DFT results

* Ru(acac) adsorbed on Al/Ru-terminated RuAl(110), acac: acetylacetonate: rev-vdW-DF2 shortest adsorbate-surface Ru-Ru bond length 2.33 Å, shortest Ru–Al bond length between adsorbate and surface 2.53 Å, shortest C–Ru bond length between adsorbate and surface 2.14 Å, shortest O–Al bond length between adsorbate and surface 2.08 Å, shortest O–Ru bond length between adsorbate and surface 2.17 Å, longest C-C bond length in the adsorbate 1.51 Å